{"formula": "Hf₃C₂O", "sg": "C2/m, #12", "case": "Asᵢ center", "xc": "r2SCAN meta-GGA", "total magnetic moment of the cell with one extra As atom relative to the pristine cell [μB]": 0.00}